Computed values

At the r²SCAN level, a (110)-oriented surface of Sr₂OTe (Cmcm, no. 63) (t_film = 4.1 Å) shows an E_vac − E_CBM of 1.78 eV. According to HSE, ordered Ga₀.₂Al₀.₈N (Immm, no. 71) has an effective mass of electrons of 0.49 m₀. According to r²SCAN, the neutral iridium vacancy (V_Ir) in cesium hexafluoroiridate(IV) (Cs₂IrF₆) (Fm3̄m, no. 225) (36-atom host supercell) has an average DOS within approximately ±0.4 eV of the Fermi level of 0.704 states/eV per atom, a spin polarisation of the electronic states near the Fermi level of -81.58 %, a total magnetization of the cell of 7 Bohr magnetons and a maximum site-projected spin moment of 1.021 Bohr magnetons. At the PBEsol+D3(BJ) level, the (001) surface of α-cristobalite SiO2 (P41212) (12.3 Å film) shows an E_vac − E_CBM of 4.21 eV. As measured, SiO2 (amorphous) has an electron affinity of 0.9 eV (300 K, approximate). According to r2SCAN+SOC, a neutral Ba vacancy (5-fold site) in Ba2S (P4/nmm) (24-atom cell) has an average DOS within approximately ±0.4 eV of the Fermi level of 0.647 states/eV per atom. At the GGA-PBEsol level, BeHgS2 (R3m) shows an effective mass of electrons of 0.14 m₀. At the HSE level, a (112̄0)-oriented surface of Hf₂N₂Se (P6₃/mmc, no. 194) (t_film = 5.4 Å) shows an average nearest-neighbor distance of 2.176 angstrom, a slab thickness d between the centres of the outermost atoms of 6.302 angstrom and a shortest interatomic distance d_min of 2.035 angstrom. According to r²SCAN, MgHf₃Pt₂ (Pmc2₁, no. 26) has an average DOS within approximately ±0.4 eV of the Fermi level of 0.565 states/eV per atom. At the GGA-PBEsol level, the (001) surface of Rh5Ni4 (I4/mmm) (5.5 Å film) shows an average nearest-neighbor distance of 2.500 angstrom, a slab thickness d between the centres of the outermost atoms of 3.535 angstrom and a shortest interatomic distance d_min of 2.484 angstrom. At the GGA-PBEsol level, a neutral Zn-on-Cu antisite in H6Cu3ZnO6Cl2 (P-3m1) (36-atom cell) shows a total magnetization of the cell of 5 Bohr magnetons and a maximum site-projected spin moment of 0.634 Bohr magnetons. According to PBEsol+DMFT, titanium substituting for hafnium (Ti_Hf) in HfPtNiZn (F4̄3m, no. 216) (x_Ti = 25%) has a maximum long-time d-shell magnetic moment in the paramagnetic phase of 0.150 Bohr magnetons and a maximum equal-time d-shell moment of 1.587 Bohr magnetons. At the HSE12s level, a (010)-oriented surface of Sr₃Ir₂Ga₄ (C2/m, no. 12) (t_film = 8.9 Å) shows an average DOS within approximately ±0.2 eV of the Fermi level of 0.496 states/eV per atom. At the rVV10 level, TiZrTaSe₆ (R3, no. 146) shows a formation enthalpy of -1.03 eV atom⁻¹. At the HSE level, lutetium substituting for platinum (Lu_Pt) in cooperite (platinum(II) sulfide) (sublattice concentration 1/16) shows a calculated widest gap in the density of states around E_F of 1.427 eV and a calculated E_LUMO − E_HOMO of 0.000 eV. Experiment gives undoped PtS (tetragonal, B17, P42/mmc) an optical gap of 0.8 eV (polycrystal). According to r2SCAN+D4, a (001)-oriented surface of AgZn₄ (C2/m, no. 12) (t_film = 11.6 Å) has a surface energy σ of 1.13 J m-2. At the PET-OMAD-S (machine-learned potential) level, antimony substituting for tellurium (Sb_Te) in MgCu₂SnTe₄ (P4̄2m, no. 111) (sublattice concentration 1/16) shows a substitution energy of 0.92 eV. According to MACE-MPA-0 (machine-learned potential), Co₂Pt₃Cu₃ (R3m, no. 160) has a formation enthalpy of 0.08 eV atom⁻¹. At the GGA-PBEsol level, the neutral nitrogen interstitial (Nᵢ) in Zr₃Co₂Zn (P4/mmm, no. 123) (24-atom host supercell) shows an average DOS within approximately ±0.4 eV of the Fermi level of 0.868 states/eV per atom. At the HSE level, Sr₂PdNi₃As₄ (P4̄m2, no. 115) shows an average DOS within approximately ±0.4 eV of the Fermi level of 0.435 states/eV per atom. At the r²SCAN level, the (100) surface of Nb2Fe (I4/mmm) (4.7 Å film) shows a total magnetic moment per atom of 0.64 μ_B/atom. At the DFT-LDA level, a (100)-oriented film of AgAl (t_film ≈ 9 Å, surface ∥ parent {110}_cubic, outermost Al → Ga) shows an electron work function of 4.33 eV. According to GGA-PBEsol, PdAuAgIn (I4̄m2, no. 119) has an a-axis length of 4.143 angstrom and a c lattice constant of 7.889 angstrom. According to DFT-LDA, the (001) surface of TaAlB (Cmcm) (7.7 Å film) has an average DOS within approximately ±0.2 eV of the Fermi level of 0.399 states/eV per atom. According to rVV10, PtTa₂Te₂Se₄ (C2/m, no. 12) has a formation enthalpy of -0.50 eV atom⁻¹.